DFT results

Within DFT (r2SCAN), La<sub>5</sub>YGa<sub>6</sub> (Cmmm) is found to have an electrons per atom (filled shells, La 5d) of 2.2, a band centre from the Fermi level (filled shells, La 5d) of -1.99 eV, an electrons per atom (filled shells, La 4f) of 0.2, a band centre from the Fermi level (filled shells, La 4f) of -1.05 eV, an electrons per atom (filled shells, Y 4d) of 1.9 and a band centre from the Fermi level (filled shells, Y 4d) of -2.01 eV.
Sc<sub>5</sub>Ru<sub>4</sub>Ga (P4/mmm) was studied in DFT (r2SCAN), where its energy of formation equals -0.63 eV per atom.
LaNi<sub>3</sub>CuZn (P2/m) was studied in DFT (r2SCAN), where its colour CIELAB (L*) equals 82, its colour CIELAB (a*) equals -1, its colour CIELAB (b*) equals 4 and its colour CIELAB (C*) equals 4.
Within DFT (r2SCAN), La<sub>5</sub>Pt<sub>2</sub>Au<sub>2</sub> (Cmce) is found to have a states at Fermi level with spin-orbit coupling of 1.00 per eV per atom.
Mg<sub>2</sub>FeNb<sub>2</sub>O<sub>8</sub> (C2/c) was studied in r²SCAN+U, where its elastic constant (C44) equals 73.5 GPa, its elastic constant (C55) equals 51.1 GPa, its elastic constant (C66) equals 54.6 GPa, its elastic constant (C15) equals -19.2 GPa, its elastic constant (C25) equals -8.2 GPa and its elastic constant (C35) equals -34.5 GPa.
Mg(H2PO2)2·6H2O (P42/nmc) was studied in r²SCAN+rVV10, where its energy of formation equals -1.25 eV per atom.
murdochite-type Mg<sub>6</sub>MnO<sub>8</sub> was studied in r²SCAN+U, where its energy above hull equals 0.0 meV/atom and its density equals 3.73 g/cm³.
K<sub>2</sub>YbHgF<sub>6</sub> (C2) was studied in DFT (r2SCAN), where its states at the Fermi level per eV per atom of its element (Yb 5d) equals 0.013, its states at the Fermi level per eV per atom of its element (Yb 4f) equals 1.08, its states at the Fermi level per eV per atom of its element (Hg 5d) equals 0.001 and its states at the Fermi level per eV per atom of its element (F 2p) equals 0.023.
Within r²SCAN+rVV10, C12H10N2S2 (P21) is found to have a mean Bader charge (C) of 0.09 e, a mean Bader charge (H) of 0.08 e, a mean Bader charge (N) of -1.19 e and a mean Bader charge (S) of 0.29 e.
LiMgHgBi (F-43m) was studied in DFT (r2SCAN), where its electron density of states mass equals 1.8 m_e, its effective density of conduction states at 300 K equals 5.9e+19 per cm³, its distance to the next conduction band equals 0.78 eV, its hole mass equals 0.10 m_e, its hole density of states mass equals 0.60 m_e and its effective density of valence states at 300 K equals 1.2e+19 per cm³.
BiInTa<sub>2</sub>O<sub>8</sub> (P-1) was studied in DFT (r2SCAN), where its field gradient Vzz (Bi) equals -21.5 ×10²¹ V/m², its field gradient's asymmetry (Bi) equals 0.95, its quadrupole coupling size (Bi) equals 219 MHz, its highest NQR line (Bi) equals 33.8 MHz, its field gradient Vzz (In) equals 6.13 ×10²¹ V/m² and its field gradient's asymmetry (In) equals 0.95.
BaCa(BO3)F (Cm) was studied in r²SCAN shifted to the HSE06 gap, where its onset of direct absorption at 1 per μm equals 6.58 eV, its calculated onset above band gap equals 0.94 eV, its onset of direct absorption at 10 per μm equals 7.61 eV, its direct absorption at 589 nm equals 0.00 per μm and its efficiency of an ideal solar cell 0.5 μm thick by direct absorption equals 0.0 %.